crystal & space group & method & theoretical bandgap [eV] \\
\hline
Y₃Rh₆Si₅ & #59 & r²SCAN & 0.00 \\
Cd₂ZnS₃ & #44 & GW (G0W0@r2SCAN) & 2.58 \\
La₂SiO₄Te & #57 & r²SCAN & 2.42 \\
Ca₃LaAg₂ & #26 & r²SCAN & 0.00 \\